According to r2SCAN, ScNaF4 (space group P-6, hexagonal) ((11-20) in-plane biaxial strain of -1%) has a cell parameter along the c axis of 6.422 angstrom, a calculated density of 3.829 g/cm³, an avg. NN distance rNN of 2.163 angstrom, a shortest F–X distance (X in the first shell) of 2.110 angstrom, a longest F–X distance (X = first-shell neighbor) of 2.691 angstrom and a strain component in the direction normal to (11-20) of 0.971 %.
According to PBE, Sc2Y3N5 (space group R-3m, rhombohedral) (remark: doubtful) has a cell parameter along the c axis of 41.15 angstrom.
At the PBE level, Fe4Co3Pt (space group P4/mmm) (-2% biaxial strain in the (100) plane) shows a cell parameter along the c axis of 2.822 angstrom, a calculated density of 10.18 g/cm³, an avg. NN distance rNN of 2.466 angstrom, a shortest Pt–X distance (X in the first shell) of 2.600 angstrom, a longest Pt–X distance (X = first-shell neighbor) of 3.016 angstrom and a strain component in the direction normal to (100) of 3.672 %.
At the PBEsol level, Tl4AsF (space group R-3m) (+3% uniaxial strain along [11-20]) shows a cell parameter along the c axis of 18.33 angstrom, a calculated density of 9.899 g/cm³, an avg. NN distance rNN of 2.687 angstrom, a shortest Tl–X distance (X in the first shell) of 2.471 angstrom and a longest Tl–X distance (X = first-shell neighbor) of 3.176 angstrom.